First-principles data

| Crystal | Symmetry | Method | Result |
|---|---|---|---|
| FeLa4Mg | F-43m | r²SCAN | formation enthalpy 0.05 eV/atom |
| MgSn4Te5 | R-3m | r²SCAN+rVV10 | N_5s(EF) of Sn in states/(eV·Sn atom) 0.00; N_5p(EF) of Sn in states/(eV·Sn atom) 0.003; N_5s(EF) of Te in states/(eV·Te atom) 0.00; N_5p(EF) of Te in states/(eV·Te atom) 0.00 |
| BaGaMg2 | P4/nmm | r²SCAN | L* 83; colour parameter a* -1; colour coordinate b* 4; CIELAB chroma C* 4 |
| Ag2Ca2Sn | C2/c | r²SCAN | 46 component of the elastic stiffness tensor in Voigt notation 5.1 GPa |